Computed values

crystal, space group, functional, result
SrGeTeO6, P312, r2SCAN, average partial charge on strontium by Bader partitioning 1.72 e; average partial charge on germanium by Bader partitioning 2.53 e; average partial charge on tellurium by Bader partitioning 3.42 e; average partial charge on oxygen by Bader partitioning -1.28 e
CaMgAg2Sb2, Pm, r2SCAN, average partial charge on calcium by Bader partitioning 1.41 e; average partial charge on magnesium by Bader partitioning 1.61 e; average partial charge on silver by Bader partitioning -0.67 e; average partial charge on antimony by Bader partitioning -0.84 e
YThPd2, Amm2, r2SCAN, average partial charge on yttrium by Bader partitioning 1.67 e; average partial charge on thorium by Bader partitioning 1.55 e; average partial charge on palladium by Bader partitioning -1.61 e
Sc2GeSe, R-3m, r2SCAN, average partial charge on scandium by Bader partitioning 1.63 e; average partial charge on germanium by Bader partitioning -1.85 e; average partial charge on selenium by Bader partitioning -1.41 e
Li2ZrAs2, P-3m1, r2SCAN, average partial charge on lithium by Bader partitioning 0.86 e; average partial charge on zirconium by Bader partitioning 1.85 e; average partial charge on arsenic by Bader partitioning -1.78 e
Nb3Ga2N, P4_132, r2SCAN, average partial charge on niobium by Bader partitioning 0.93 e; average partial charge on gallium by Bader partitioning -0.53 e; average partial charge on nitrogen by Bader partitioning -1.72 e
RbK2CoH6, Fm-3m, r2SCAN, average partial charge on rubidium by Bader partitioning 0.77 e; average partial charge on potassium by Bader partitioning 0.82 e; average partial charge on cobalt by Bader partitioning 0.47 e; average partial charge on hydrogen by Bader partitioning -0.48 e
Pd4Ag3Au2, C2/m, r2SCAN, average partial charge on palladium by Bader partitioning -0.06 e; average partial charge on silver by Bader partitioning 0.19 e; average partial charge on gold by Bader partitioning -0.17 e
AgPtF4, I4/mcm, r2SCAN, average partial charge on silver by Bader partitioning 0.89 e; average partial charge on platinum by Bader partitioning 1.61 e; average partial charge on fluorine by Bader partitioning -0.62 e
ErMn4Al8, I4/mmm, r2SCAN, average partial charge on erbium by Bader partitioning 1.48 e; average partial charge on manganese by Bader partitioning -1.25 e; average partial charge on aluminum by Bader partitioning 0.44 e
HfZr2Pd4Sb4, I-42m, r2SCAN, average partial charge on hafnium by Bader partitioning 1.77 e; average partial charge on zirconium by Bader partitioning 1.69 e; average partial charge on palladium by Bader partitioning -1.01 e; average partial charge on antimony by Bader partitioning -0.28 e
C7H8N2O2, Cc, r2SCAN+rVV10, average partial charge on carbon by Bader partitioning 0.12 e; average partial charge on hydrogen by Bader partitioning 0.17 e; average partial charge on oxygen by Bader partitioning -0.56 e; average partial charge on nitrogen by Bader partitioning -0.53 e
Ni5PdTe8, F-43m, r2SCAN, average partial charge on nickel by Bader partitioning 0.10 e; average partial charge on palladium by Bader partitioning -0.27 e; average partial charge on tellurium by Bader partitioning -0.03 e
Ag6Al5, P1, r2SCAN, average partial charge on silver by Bader partitioning -0.64 e; average partial charge on aluminum by Bader partitioning 0.77 e
MnNi5Sb, P4/mmm, r2SCAN, average partial charge on manganese by Bader partitioning 0.70 e; average partial charge on nickel by Bader partitioning -0.18 e; average partial charge on antimony by Bader partitioning 0.22 e
NiSi64, P-43m, r2SCAN, average partial charge on nickel by Bader partitioning -0.02 e; average partial charge on silicon by Bader partitioning 0.00 e
BaAu2Al3, C2/m, r2SCAN, average partial charge on barium by Bader partitioning 1.26 e; average partial charge on gold by Bader partitioning -2.66 e; average partial charge on aluminum by Bader partitioning 1.35 e
MgAu2, C2/m, r2SCAN, average partial charge on magnesium by Bader partitioning 1.63 e; average partial charge on gold by Bader partitioning -0.82 e
MgZn13, Fm-3c, r2SCAN, average partial charge on magnesium by Bader partitioning 1.45 e; average partial charge on zinc by Bader partitioning -0.11 e
YScS2, R3m, r2SCAN, average partial charge on yttrium by Bader partitioning 1.54 e; average partial charge on scandium by Bader partitioning 1.67 e; average partial charge on sulfur by Bader partitioning -1.60 e
GaHf4S8, R-3m, r2SCAN, average partial charge on gallium by Bader partitioning 0.76 e; average partial charge on hafnium by Bader partitioning 2.17 e; average partial charge on sulfur by Bader partitioning -1.18 e
Ra2CuPoO6, I4/mmm, r2SCAN+U, average partial charge on radium by Bader partitioning 1.64 e; average partial charge on copper by Bader partitioning 1.26 e; average partial charge on polonium by Bader partitioning 2.88 e; average partial charge on oxygen by Bader partitioning -1.24 e
TlSbH2F8, C2/m, r2SCAN+rVV10, average partial charge on thallium by Bader partitioning 0.94 e; average partial charge on antimony by Bader partitioning 3.40 e; average partial charge on hydrogen by Bader partitioning 0.75 e; average partial charge on fluorine by Bader partitioning -0.73 e
Nd2Fe17N3, R-3m, r2SCAN, average partial charge on neodymium by Bader partitioning 1.62 e; average partial charge on iron by Bader partitioning 0.08 e; average partial charge on nitrogen by Bader partitioning -1.51 e